Calculated properties

Q: What does r2SCAN meta-GGA give for the (100) surface of Y2Ge2O7 (space group P43212) (ending in O (out of YGeO2) over half a plane of O, half a plane of O, YGeO (out of YGeO2) and Y)?
A: The change in distance of the outermost O atoms from the slab midplane on relaxation is 0.07 Å.

Task: estimate the r2SCAN meta-GGA result for the (100) surface of alpha-Ta5Si3 (space group I4/mcm) (ending in Ta over Si).
Answer: change in distance of the outermost Ta atoms from the slab midplane on relaxation -0.18 Å

Task: estimate the r2SCAN meta-GGA result for the (100) aluminium arsenate surface (space group #82) (O-terminated, with O and AlAs beneath).
Answer: change in distance of the outermost O atoms from the slab midplane on relaxation -0.13 Å

Task: estimate the r2SCAN meta-GGA result for the (001) La3 N6 Ta2 surface (space group #139) (N-terminated, with La beneath).
Answer: change in distance of the outermost N atoms from the slab midplane on relaxation -0.03 Å

Q: What does r2SCAN meta-GGA give for the (010) Ga1 La1 O1 S2 surface (space group #57) (S-terminated, with La beneath)?
A: The change in distance of the outermost S atoms from the slab midplane on relaxation is 0.02 Å.

Q: What does r2SCAN meta-GGA give for the (103) As2 Ru2 Sr1 surface (space group #139) (Ru-terminated, with As beneath)?
A: The change in distance of the outermost Ru atoms from the slab midplane on relaxation is -0.26 Å.

Q: What does r2SCAN meta-GGA give for the (001) Cu2 Ge2 Y1 surface (space group #139) (terminated by half a plane of Y, with Ge beneath)?
A: The change in distance of the outermost Y atoms from the slab midplane on relaxation is -0.47 Å.

Q: What does r2SCAN meta-GGA give for the (110) full-Heusler Co2ZrSn surface (Co2ZrSn-terminated, with Co2ZrSn beneath)?
A: The change in distance of the outermost Co atoms from the slab midplane on relaxation is -0.09 Å, the change in distance of the outermost Zr atoms from the slab midplane on relaxation is -0.01 Å and the change in distance of the outermost Sn atoms from the slab midplane on relaxation is 0.11 Å.

Q: What does r2SCAN meta-GGA give for the (001) B2 Os2 Th1 surface (space group #70) (Os-terminated, with ThB2 beneath)?
A: The change in distance of the outermost Os atoms from the slab midplane on relaxation is -0.25 Å.

Task: estimate the r2SCAN meta-GGA result for the (001) As2 Sc3 surface (space group #62) (terminated by half a plane of As, with Sc, Sc, As, Sc, Sc, As, Sc, Sc, 2 As, Sc and Sc beneath).
Answer: change in distance of the outermost As atoms from the slab midplane on relaxation -0.31 Å

Q: What does r2SCAN meta-GGA give for the (101) Co1 Fe6 Si1 surface (space group #123) (terminated by half a plane of Fe, with 2 Fe and CoSi beneath)?
A: The change in distance of the outermost Fe atoms from the slab midplane on relaxation is -0.19 Å.

Task: estimate the r2SCAN meta-GGA result for the (01-12) Ca3 Li1 O6 Os1 surface (space group #167) (terminated by half a plane of LiCa, with O beneath).
Answer: change in distance of the outermost Li atoms from the slab midplane on relaxation -0.15 Å and change in distance of the outermost Ca atoms from the slab midplane on relaxation -0.29 Å

Q: What does r2SCAN+rVV10 give for the (001) C2H5KN3O3PS2 surface (space group #2) (H-terminated, with HS beneath)?
A: The change in distance of the outermost H atoms from the slab midplane on relaxation is 0.00 Å.

Task: estimate the r2SCAN meta-GGA result for the (0001) Co2 Ga2 Ge1 surface (space group #164) (Ga-terminated, with Co beneath).
Answer: change in distance of the outermost Ga atoms from the slab midplane on relaxation -0.02 Å

Task: estimate the r2SCAN meta-GGA result for the (010) surface of monoclinic Cu2GeS3 (space group Cc) (ending in half a plane of Cu2S2 over CuGeS2).
Answer: change in distance of the outermost S atoms from the slab midplane on relaxation 0.29 Å and change in distance of the outermost Cu atoms from the slab midplane on relaxation -0.58 Å

Task: estimate the r2SCAN meta-GGA result for the (110) Cu1 F6 Nb1 surface (space group #225) (terminated by 2 F, with CuNbF2 beneath).
Answer: change in distance of the outermost F atoms from the slab midplane on relaxation -0.02 Å

Q: What does r2SCAN meta-GGA give for the (100) Cu4 K2 Se9 Y4 surface (space group #12) (terminated by half a plane of Se, with K beneath)?
A: The change in distance of the outermost Se atoms from the slab midplane on relaxation is -0.33 Å.

Task: estimate the r2SCAN meta-GGA result for the (110) Heusler ScCu2Ga surface (space group #225) (ScCu2Ga-terminated, with ScCu2Ga beneath).
Answer: change in distance of the outermost Sc atoms from the slab midplane on relaxation 0.17 Å, change in distance of the outermost Cu atoms from the slab midplane on relaxation -0.06 Å and change in distance of the outermost Ga atoms from the slab midplane on relaxation -0.10 Å

Task: estimate the r2SCAN meta-GGA result for the (111) In5 Th3 surface (space group #63) (In-terminated, with In and Th beneath).
Answer: change in distance of the outermost In atoms from the slab midplane on relaxation 0.00 Å

Task: estimate the r2SCAN+rVV10 result for the (100) S3 Sn2 Tl2 surface (space group #15) (S-terminated, with TlSn beneath).
Answer: change in distance of the outermost S atoms from the slab midplane on relaxation 0.10 Å

Task: estimate the r2SCAN+U result for the (010) F1 Fe1 O3 Te1 surface (space group #14) (terminated by F (out of O2F), with half a plane of Fe, Te, O, O2F, 2 O (out of O2F) and O beneath).
Answer: change in distance of the outermost F atoms from the slab midplane on relaxation -0.19 Å

Q: What does r2SCAN+rVV10 give for the (1110) Cd2 Hg2 Te5 Zn1 surface (space group #119) (Cd2 Hg2 Te5 Zn1-terminated, with Cd2 Hg2 Te5 Zn1 beneath)?
A: The change in distance of the outermost Cd atoms from the slab midplane on relaxation is -0.59 Å, the change in distance of the outermost Hg atoms from the slab midplane on relaxation is -0.56 Å and the change in distance of the outermost Zn atoms from the slab midplane on relaxation is -0.68 Å.

Task: estimate the r2SCAN+rVV10 result for the (-111) surface of C11H11NO5Zn (space group P-1) (ending in 3 H over OH3).
Answer: change in distance of the outermost H atoms from the slab midplane on relaxation -0.09 Å

Q: What does r2SCAN+rVV10 give for the (210) Ge1 O3 Sn1 surface (space group #14) (terminated by 2 O, with Sn2Ge2 beneath)?
A: The change in distance of the outermost O atoms from the slab midplane on relaxation is -0.09 Å.

Task: estimate the r2SCAN meta-GGA result for the (110) rock-salt strontia surface (terminated by half a plane of SrO, with SrO beneath).
Answer: change in distance of the outermost Sr atoms from the slab midplane on relaxation -0.17 Å and change in distance of the outermost O atoms from the slab midplane on relaxation -0.24 Å

Task: estimate the r2SCAN meta-GGA result for the (010) 6-manganese tetraphosphide surface (space group #2) (MnP4-terminated, with MnP2 beneath).
Answer: change in distance of the outermost Mn atoms from the slab midplane on relaxation -0.26 Å

Task: estimate the r2SCAN meta-GGA result for the (001) surface of YPd2O4 (space group I41/a) (ending in half a plane of Pd over 2 O).
Answer: change in distance of the outermost Pd atoms from the slab midplane on relaxation -0.55 Å

Q: What does r2SCAN meta-GGA give for the (103) surface of LuCoC (space group P42/mmc) (ending in half a plane of Co over Lu)?
A: The change in distance of the outermost Co atoms from the slab midplane on relaxation is -0.31 Å.

Task: estimate the r2SCAN meta-GGA result for the (10-1) RbVO2(SeO4)·3H2O surface (space group #4) (terminated by half a plane of Rb2O2, with H beneath).
Answer: change in distance of the outermost O atoms from the slab midplane on relaxation -0.02 Å and change in distance of the outermost Rb atoms from the slab midplane on relaxation -0.19 Å

Task: estimate the r2SCAN+rVV10 result for the (10-11) surface of YbMg2Sb2 (space group P-3m1) (ending in Mg over Sb).
Answer: change in distance of the outermost Mg atoms from the slab midplane on relaxation -0.30 Å

Task: estimate the r2SCAN meta-GGA result for the (110) surface of Au2MnAl (space group Fm-3m) (ending in Au2MnAl over Au2MnAl).
Answer: change in distance of the outermost Au atoms from the slab midplane on relaxation -0.02 Å, change in distance of the outermost Mn atoms from the slab midplane on relaxation 0.10 Å and change in distance of the outermost Al atoms from the slab midplane on relaxation -0.05 Å

Q: What does r2SCAN meta-GGA give for the (101) Mn3 Sn2 surface (space group #62) (Sn-terminated, with 2 Mn beneath)?
A: The change in distance of the outermost Sn atoms from the slab midplane on relaxation is 0.03 Å.